Q: What does r²SCAN+rVV10 give for a Cl atom (bonded to Al of the surface) of reacted BCl3 (split into BCl2 (on O) and Cl (on Al)) on Al₂O₃(0001) (α phase, hydroxylated, terminal OH: 5.1 nm⁻², bridging OH: 5.1 nm⁻²) (coverage 0.73 per nm²) (remark: other products may be lower)?
A: The chlorine–aluminum bond distance to the surface is 2.11 angstrom and the z coordinate relative to the highest non-hydrogen atom of the slab without adsorbate is 0.4 angstrom.

Task: estimate the r²SCAN+rVV10 result for a Cl atom (in AlCl2; bonded to Al) of reacted AlCl3 (split into AlCl2 (on Ga and N) and Cl (on Ga)) on bare GaN(10-10) (coverage 1.01 per nm²) (remark: other products may be lower).
Answer: length of the Cl–Al bond 2.14 angstrom and z coordinate relative to the highest non-hydrogen atom of the slab without adsorbate 2.4 angstrom